compound	space group	case	functional	remark	result
Na2Si2O5 in non-crystalline form	-	reaction Na-O + NH3 → Na-NH2 + H-O of one molecule with one Na-O bond, at one typical 2.24 Å bond of the attacked NaO5 unit, leaving-group O attached to 1 Si and 3 Na, its other bonds at 86°, 116° and 120° to this one	PBE0-D3(BJ) on r²SCAN+rVV10 geometries	barely checked against measurements; a learned potential made the glass; other bonds change too; probably about 0.2 eV too low, to judge by coupled cluster on molecules; the search is unsure in glasses with a metal; the attacked bond doesn't fully break; includes a lasting rearrangement of the glass; a higher saddle may lie on the way	transition-state energy (relative to the free gas and the empty glass) 1.68 eV
zincblende cadmium(II) telluride	F-43m, #216	point defect Zr_Cd	DFT-HSE06	spin-orbit coupling matters here, and is left out; less sure for a partly filled d or f shell	transition level above valence band (+2/+1) 0.80 eV; transition level below conduction band (+2/+1) 0.78 eV; transition level above valence band (+1/0) 1.49 eV; transition level below conduction band (+1/0) 0.08 eV
zincblende Si0.5Ge0.5	-	interstitial vanadium atom, an ordered alloy, charge 0, spin 1/2, about C3v symmetry, nucleus: Ge with 4 Si at 2.38 to 2.40 Å, 4.91 Å from the atom with the most spin	PBEsol on HSE06 geometries	the ground state is unsure; the isotropic part lacks core polarization	isotropic ⁷³Ge hyperfine coupling a -23.2 MHz; axial ⁷³Ge hyperfine coupling b (A∥ = a + 2b) -1.90 MHz
reaction Ir(EtCp)(chd)* → Ir(cyclo[C(CHCH3)CHCHCHCH])(chd)* + H* on Ir(211) precovered with 7.7 CO per nm²	-	1.82 nm² cell, chd: 1,3-cyclohexadiene	r²SCAN+rVV10//rev-vdW-DF2	the same calculation in rev-vdW-DF2 missed its lab check on clean surfaces' barriers; an adsorbate's ring lies on the surface, and has nearly left its metal; the barrier may be far too high, as the path may not begin at the reactant's lowest pose	activation barrier from the adsorbed reactant 1.26 eV
slab model of the orthorhombic Pca21 Hf0.5Zr0.5O2 (111) surface (free-standing, 5 cation layers)	-	polar axis c, Hf and Zr in alternate planes, with 1 × (O replaced by N on the positive face and H⁺ added on the negative face) per 45 Å² cell	r²SCAN on r²SCAN+rVV10 geometries	not checked against measurements; sensitive to the arrangement of H	vacuum level at the polarization's positive face minus that at its negative face 0.50 eV
an O vacancy near the interface of amorphous ZrO2 on amorphous SiO2	-	0.3 Å into the amorphous SiO2 from interface 2, at a site bonded to 1 Si + 2 Zr	DFT-HSE06	one site in one model; one charge is only metastable; includes a wider rearrangement of the stack; this method missed its lab check	transition level above valence band of amorphous ZrO2 (+2/+1) 5.28 eV; transition level below conduction band of amorphous ZrO2 (+2/+1) -0.21 eV; transition level above valence band of amorphous SiO2 (+2/+1) 5.74 eV; transition level below conduction band of amorphous SiO2 (+2/+1) 1.73 eV
ZrO2	P42/nmc	tetragonal structure, in tension along [110], other stresses relaxed	DFT-r2SCAN	past the first instability in r2SCAN	true tensile stress (at 50% tensile strain) 96.2 GPa; true tensile stress (at 52.5% tensile strain) 95.7 GPa; true tensile stress (at 55% tensile strain) 94.4 GPa
amorphous InGaZnO4 with 6.9 OH per nm²	-	band of the O-H stretch of weakly hydrogen-bonded OH bonded to Ga (one mode per cell) at the reacting site after the step O-HfCl3* + H2O → O-HfCl2(OH)* + HCl (earlier: HfCl4 binds at O-H and loses Cl as HCl), 1.2 nm² cell	r²SCAN+rVV10	such values missed their lab check in r2SCAN+rVV10; one small patch, and a learned potential made the glass; other bonds also changed, which the equation doesn't show; the product may have lower forms	harmonic wavenumber 3697 cm-1; harmonic wavenumber with D in place of H 2691 cm-1
OH-terminated m-HfO2(001) (7.6 bridging OH nm⁻²)	-	C atom (in C7H11HfN; bonded to 3 H and N; one of 2 alike) of the adsorbed product of the step O-H* + O-Hf(C5H5)(NMe2)2* → (O)2Hf(C5H5)(NMe2)* + HNMe2 (earlier: HfCp(NMe2)3 binds at O-H and loses NMe2 as HNMe2), surface concentration Γ = 0.95 nm⁻²	HSE06 ΔSCF on r²SCAN+rVV10 geometries	not checked against measurements; the product may have lower forms	core-level C 1s binding-energy shift (relative to C bonded to 3 H and N in gaseous HfCp(NMe2)3) -0.44 eV
reaction 2 Cu(hfac)(vtms)(g) → Cu(s) + Cu(hfac)2(g) + 2 vtms(g)	-	hfac: hexafluoroacetylacetonate, vtms: vinyltrimethylsilane, SiC5H12	r²SCAN+rVV10//rev-vdW-DF2	this method missed its lab check, putting depositions too far uphill	electronic reaction energy 0.80 eV; reaction free energy with each gas at 1 bar (200 °C) -0.10 eV; reaction free energy with each gas at 1 bar (300 °C) -0.27 eV; reaction free energy with each gas at 1 bar (400 °C) -0.44 eV
wurtzite GaN	P63mc	Be on Ga's site next to Be on Ga's site, charge -1, Cs symmetry, local vibrational mode: the 7th highest of 9, in a phonon gap	DFT-r2SCAN	-	share of the mode's kinetic energy (on an N 1.70 Å from the defect's Be) 0.29; share of the mode's kinetic energy (on the defect's Be with the shorter distance to its nearest N) 0.24; share of the mode's kinetic energy (on an N 1.71 Å from the defect's Be) 0.21; share of the mode's kinetic energy (on an N 1.72 Å from the defect's Be) 0.04; angle of the motion from the c axis (for the defect's Be with the shorter distance to its nearest N) 77 degrees
α-cristobalite SiO2(101) slab terminated by 4.9 single Si–OH groups per nm² of surface	-	etch step (*O)TiF3 + H2O(g) → *OH + TiF3(OH)(g) (H2O breaking the last Ti-O back bond; once the site has reacted with 2 HF; Ti in place of the reacting Si atom; the site also has a dative bond to *OH), computational cell spanning 1.63 nm² in the surface plane	rev-vdW-DF2//r²SCAN+rVV10	not checked against measurements	adsorption energy before reaction (negative if bound) -0.54 eV; reaction energy (from the separated reactants to the separated products) 0.62 eV; reaction energy (from the separated reactants to the separated products, at the best site found) 0.54 eV; reaction energy (from the separated reactants to the adsorbed products, before desorption) -0.35 eV; desorption energy of the gaseous product 0.97 eV
amorphous In-Ga-Zn oxide (In:Ga:Zn = 3:1:1)	-	In atom (bonded to 6 O; 3.66 Å from the defect) at an O vacancy with one H 2.9 Å away (charge -1; as H on metal; the missing O was bonded to 2 In, 1 Ga and 1 Zn; the metals nearest to the vacant site are Ga at 1.4 Å, In at 2.0 Å, In at 2.2 Å, Zn at 2.4 Å and Ga at 3.2 Å)	LAK on r²SCAN geometries	such values missed their lab check, which had only other elements; a learned potential made the glass; the structure isn't a minimum in HSE06; it may ionize in a larger cell; metals trap two of the electrons, and in HSE06 such forms are almost never as stable as charge +1	quadrupole coupling C_Q of ¹¹⁵In 255 MHz
cobalt monoaluminide	Pm-3m, #221	oxygen atoms inserted at random interstitial positions, 11.8 for every 100 sites of the host lattice, starting from ferromagnetic order, stationary atoms, mean over transport directions	LDA + Kubo-Greenwood on PBEsol geometries	not checked against measurements; the interstitials may not be on their most stable site; another site could change it twofold or more; not fully relaxed	residual resistivity of one spin channel alone (spin parallel to the starting moments) 400 μΩ cm; residual resistivity of one spin channel alone (spin antiparallel to the starting moments) 420 μΩ cm
amorphous Al2O3 on amorphous InGa3Zn2O8	-	O atom (bonded to 1 Al at 1.74 Å, 1 Zn at 1.97 Å and 1 In at 2.18 Å; 3.1 Å from the defect's centre; 2.0 Å into the amorphous InGa3Zn2O8 from the interface) at an O vacancy with added S (charge 0; 0.6 Å into the amorphous Al2O3 from the interface) in a stack	DFT-HSE06	one small model of the interface; includes a wider rearrangement of the stack	intrinsic-atomic-orbital (IAO) charge of O (ground state) -1.01 e
amorphous In-Ga-Zn oxide (In:Ga:Zn = 1:3:2)	-	O atom (neighbours Zn at 1.89 Å (which has 3 O), Zn at 1.96 Å (4 O), Zn at 2.00 Å (4 O), Zn at 2.10 Å (4 O); 2.46 Å from the defect) at an O vacancy (charge +2; the missing O was bonded to 1 In, 1 Ga and 2 Zn; nearest metals Ga at 1.9 Å, Zn at 2.3 Å, Zn at 2.3 Å, In at 2.8 Å and Zn at 3.4 Å)	r²SCAN ΔSCF	not checked against measurements; a learned potential made the glass; without the cell's charged background, about 0.2 eV higher per unit of positive charge	core-level O 1s binding-energy shift (relative to its element's mean in the defect-free film) 0.00 eV
Cu in place of Si at the Σ3 (111)[1-10] symmetric tilt boundary of CaF2-structure NiSi2	-	solute concentration at the boundary of 1 atom/0.88 nm²	DFT-PBEsol	not checked against measurements	Rice-Wang change in the work of separation per solute atom (negative if embrittling) (solute at its most stable site on either fracture surface) -1.19 eV
h-BN-like GaN with 16.7% In substitution on the cation sublattice, layers constrained to be planar	-	Ga40In8N48 SQS supercell, one configuration, coherent with wurtzite (0001) at 0% biaxial strain	r²SCAN+rVV10	-	effective coordination number of Ga 3.1; mean bond length of Ga 1.851 Å; effective coordination number of In 3.6; mean bond length of In 2.069 Å; effective coordination number of N 3.0; mean bond length of N 1.868 Å
bare CoSi2(111), ending in a Si-Co-Si trilayer	-	surface Si atom (bonded to 4 Co and 2 Si, and to Nb of the adsorbate; 1.6 Å below the adsorbate-free surface's top heavy atom) beside reacted NbCl5 (split into Cl3Nb (on Co and Si) and 2 × Cl (on Si)), coverage 0.91 per nm²	r²SCAN+rVV10	other products may be lower	shortest bond length Si-Co 2.20 Å; longest bond length Si-Co 2.29 Å; shortest bond length Si-Si 2.53 Å; longest bond length Si-Si 2.58 Å; bond length Si-Nb (to the adsorbate) 2.77 Å
fluorinated anatase TiO2(101), with 5.2 terminal F and 5.2 bridging F per nm²	-	C atom (bonded to 2 H, O and C) of intact adsorbed EtOH, coverage 0.86 per nm²	r²SCAN+rVV10	-	bond length C-H 1.09 Å; bond length C-O 1.46 Å; bond length C-C 1.51 Å; height above the adsorbate-free surface's top heavy atom 1.3 Å
wurtzite ZnO with Ga on 4.17% of the cation sites and compensating vacancies on 2.08% of the cation sites	-	stress-free, one quasi-random Zn45Ga2O48 cell, lowest unconstrained path found for polarization reversal in 48 formula units	r²SCAN+rVV10	not checked against measurements	switching barrier 53.7 meV per formula unit
Si(100)(2×1)-F, one F atop each dimer atom	-	etch step (*Si)2(*SiF)CF + F(g) → (*Si)2CF2 + *SiF• (F• breaking the C-Si dimer bond, from the C side; C in place of the reacting Si atom), simulation cell with a 1.18 nm² cross-section parallel to the surface	rev-vdW-DF2//r²SCAN+rVV10	not checked against measurements	reaction energy (from the separated reactants to the product, at the best site found) -2.79 eV
non-crystalline Ga-Zn oxide of metal composition Ga:Zn = 2:1	-	Zn atom (bonded to 4 O; to 3 O without the defect; 3.80 Å from the defect) at interstitial H (charge -1; as a hydroxyl; nearest metals Ga at 2.4 Å, Ga at 2.4 Å, Ga at 2.7 Å, Zn at 2.8 Å and Ga at 3.1 Å)	HSE06 on r²SCAN geometries	such values missed their lab check; a learned potential made the glass; metals trap two of the electrons; includes a lasting rearrangement of the glass	quadrupole coupling C_Q of ⁶⁷Zn 20.1 MHz
HfSiO4	I41/amd	F on O's site next to a vacancy of O, charge -2, spin 1/2, about Cs symmetry, nucleus: F with 2 Hf at 2.06 to 2.23 Å, part of the defect, 4.36 Å from the atom with the most spin	DFT-HSE06	in a test radical the isotropic part was over 25% off the all-electron value	principal ¹⁹F hyperfine value (smallest in size) -28.2 MHz; principal ¹⁹F hyperfine value (middle in size) -32.7 MHz; principal ¹⁹F hyperfine value (largest in size) -40.2 MHz; core-polarization part of the isotropic ¹⁹F hyperfine coupling 1.05 MHz